compound  space group  system  method  remark  result
Ca$_{4}$In$_{3}$  R$\bar{3}$, no. 148  (11$\bar{2}$0) surface, thickness t = 14.5 Å  r²SCAN  -  mean distance to the nearest neighbour 3.186 Å; distance between the film's outermost nuclei 13.68 Å; shortest distance between two atoms 3.032 Å
Ba5Bi2O2  C2/m  (010) surface, 11.1 Å film  HSE  -  mean distance to the nearest neighbour 2.698 Å; distance between the film's outermost nuclei 8.870 Å; shortest distance between two atoms 2.383 Å
Hf3Ru2Pd  -  (101) film, about 12 Å thick ({310} on the underlying cubic axes), with Fe for the outermost Ru  GGA-PBEsol  -  mean distance to the nearest neighbour 2.664 Å; height between the outermost atoms 10.69 Å; distance from a replaced site to the nearest atom of the rest of the film 2.466 Å
MgAg$_{2}$Cu  I$\bar{4}$m2, no. 119  (100) surface, thickness t = 5.9 Å  r²SCAN  -  mean distance to the nearest neighbour 2.734 Å; distance between the film's outermost nuclei 4.115 Å; shortest distance between two atoms 2.645 Å
Co3Ge2  R-3m  (10-11) surface, 12.5 Å film  GGA-PBEsol  -  mean distance to the nearest neighbour 2.369 Å; distance between the film's outermost nuclei 11.43 Å; shortest distance between two atoms 2.341 Å
Hf$_{2}$TiC$_{2}$  C2/m, no. 12  (001) surface, thickness t = 5.9 Å  r²SCAN  -  mean distance to the nearest neighbour 2.096 Å; distance between the film's outermost nuclei 4.535 Å; shortest distance between two atoms 1.933 Å
YMnGe  -  (001) film, about 14 Å thick (on the ordered crystal's own axes), with La for the outermost Y  GGA-PBEsol  -  mean distance to the nearest neighbour 2.619 Å; height between the outermost atoms 12.28 Å; distance from a replaced site to the nearest atom of the rest of the film 2.987 Å
NbPt$_{6}$Ni$_{2}$  -  slab model of the (100) surface, approximately 11 Å thick, indexed in the ordered unit cell, with Au on the outermost Pt sites  GGA-PBEsol  -  mean distance to the nearest neighbour 2.623 Å; height between the outermost atoms 10.21 Å; distance from a replaced site to the nearest atom of the rest of the film 2.684 Å
MnHgTe$_{2}$  R$\bar{3}$m, no. 166  (11$\bar{2}$0) surface, thickness t = 5.7 Å  GGA-PBEsol  -  mean distance to the nearest neighbour 2.770 Å; distance between the film's outermost nuclei 4.777 Å; shortest distance between two atoms 2.563 Å
CsScS$_{2}$  P6$_{3}$/mmc, no. 194  (11$\bar{2}$0) surface, thickness t = 3.8 Å  HSE  -  mean distance to the nearest neighbour 2.727 Å; distance between the film's outermost nuclei 2.980 Å; shortest distance between two atoms 2.454 Å
Ag9Cu  P4/m  (110) surface, 9.0 Å film  r²SCAN  -  mean distance to the nearest neighbour 2.778 Å; distance between the film's outermost nuclei 8.055 Å; shortest distance between two atoms 2.726 Å
K$_{2}$MnGeF$_{6}$  R$\bar{3}$, no. 148  (10$\bar{1}$0) surface, thickness t = 7.0 Å  GGA-PBEsol  -  mean distance to the nearest neighbour 2.038 Å; distance between the film's outermost nuclei 6.603 Å; shortest distance between two atoms 1.853 Å
Y$_{2}$Sc$_{3}$GaN$_{6}$  C2/m, no. 12  (100) surface, thickness t = 20.6 Å  HSE  -  mean distance to the nearest neighbour 2.188 Å; distance between the film's outermost nuclei 18.32 Å; shortest distance between two atoms 2.054 Å
Hf$_{4}$PdCu  P4/mmm, no. 123  (110) surface, thickness t = 9.0 Å  r²SCAN  -  mean distance to the nearest neighbour 2.725 Å; distance between the film's outermost nuclei 6.670 Å; shortest distance between two atoms 2.677 Å
MnRhAs  P6$_{3}$mc, no. 186  (11$\bar{2}$0) surface, thickness t = 6.0 Å  GGA-PBEsol  -  mean distance to the nearest neighbour 2.444 Å; distance between the film's outermost nuclei 4.401 Å; shortest distance between two atoms 2.362 Å
TiTa$_{2}$C$_{2}$  C2/c, no. 15  (110) surface, thickness t = 17.7 Å  r²SCAN  -  mean distance to the nearest neighbour 2.102 Å; distance between the film's outermost nuclei 16.39 Å; shortest distance between two atoms 2.054 Å
Pb4SnSSe4  I4/m  (100) surface, 4.8 Å film  r²SCAN  -  mean distance to the nearest neighbour 2.830 Å; distance between the film's outermost nuclei 3.818 Å; shortest distance between two atoms 2.774 Å
Fe$_{3}$Ni$_{2}$  Pmna, no. 53  (100) surface, thickness t = 6.0 Å  GGA-PBEsol  -  mean distance to the nearest neighbour 2.357 Å; distance between the film's outermost nuclei 4.017 Å; shortest distance between two atoms 2.336 Å
B2 ScZn  Pm-3m  (110) surface, 7.0 Å film  r²SCAN  -  mean distance to the nearest neighbour 2.855 Å; distance between the film's outermost nuclei 4.707 Å; shortest distance between two atoms 2.827 Å
AgCu$_{9}$  Cmmm, no. 65  (100) surface, thickness t = 7.3 Å  r²SCAN  -  mean distance to the nearest neighbour 2.486 Å; distance between the film's outermost nuclei 6.002 Å; shortest distance between two atoms 2.443 Å
Li$_{3}$BrI$_{2}$  Imm2, no. 44  (100) surface, thickness t = 10.9 Å  HSE  -  mean distance to the nearest neighbour 2.565 Å; distance between the film's outermost nuclei 9.128 Å; shortest distance between two atoms 2.424 Å
LiNbIrAl  F$\bar{4}$3m, no. 216  (110) surface, thickness t = 6.5 Å  r²SCAN  -  mean distance to the nearest neighbour 2.568 Å; distance between the film's outermost nuclei 6.616 Å; shortest distance between two atoms 2.482 Å
PdNi$_{6}$  R$\bar{3}$m, no. 166  (11$\bar{2}$0) surface, thickness t = 6.3 Å  GGA-PBEsol  -  mean distance to the nearest neighbour 2.374 Å; distance between the film's outermost nuclei 5.539 Å; shortest distance between two atoms 2.324 Å
Mo2Ru3Ni  P-6m2  (11-20) surface, 8.2 Å film  GGA-PBEsol  -  mean distance to the nearest neighbour 2.511 Å; distance between the film's outermost nuclei 6.755 Å; shortest distance between two atoms 2.343 Å
NiAg$_{2}$Al$_{5}$  R3m, no. 160  (11$\bar{2}$0) surface, thickness t = 7.1 Å  GGA-PBEsol  doubtful: the cells may differ in a second way, such as a distortion that only some of them made, so their differences needn't come from the stated change  mean distance to the nearest neighbour 2.616 Å
Ba$_{2}$VO$_{4}$  I4/mmm, no. 139  (001) surface, thickness t = 19.9 Å  r²SCAN  -  mean distance to the nearest neighbour 2.158 Å; distance between the film's outermost nuclei 16.82 Å; shortest distance between two atoms 1.850 Å
CoCu$_{5}$Al  R3m, no. 160  (11$\bar{2}$0) surface, thickness t = 3.8 Å  r²SCAN  -  mean distance to the nearest neighbour 2.422 Å; distance between the film's outermost nuclei 3.090 Å; shortest distance between two atoms 2.110 Å
CdHg$_{2}$SSe$_{2}$  Cmc2$_{1}$, no. 36  (100) surface, thickness t = 12.8 Å  HSE  -  mean distance to the nearest neighbour 2.578 Å; distance between the film's outermost nuclei 11.01 Å; shortest distance between two atoms 2.556 Å
CrTiZrN$_{3}$  I4mm, no. 107  (110) surface, thickness t = 6.5 Å  r²SCAN  -  mean distance to the nearest neighbour 2.058 Å; distance between the film's outermost nuclei 4.582 Å; shortest distance between two atoms 1.926 Å
VMoRu  P4/nmm  (101) surface, 11.5 Å film  r²SCAN  -  mean distance to the nearest neighbour 2.492 Å; distance between the film's outermost nuclei 10.46 Å; shortest distance between two atoms 2.284 Å
RuO$_{3}$  P6$_{3}$22, no. 182  (11$\bar{2}$0) surface, thickness t = 7.1 Å  r²SCAN  -  mean distance to the nearest neighbour 1.785 Å; distance between the film's outermost nuclei 7.390 Å; shortest distance between two atoms 1.667 Å
HfPdCuGa  F$\bar{4}$3m, no. 216  (110) surface, thickness t = 4.4 Å  r²SCAN  -  mean distance to the nearest neighbour 2.643 Å; distance between the film's outermost nuclei 2.817 Å; shortest distance between two atoms 2.618 Å